GeSc2Te4 in I-4m2
functional: GGA-PBEsol
volume: 28 Å³/atom

normal spinel Ga2MgO4, (001)-plane biaxial strain: -3%
functional: GGA-PBEsol
static dielectric constant: 10
measured: unstrained Ga2MgO4 (spinel, Fd-3m): static permittivity 11.7